## CsLuMn2O6 in P-6m2, at 1.5 GPa
PBE results
V/N: 12.9 Å3/atom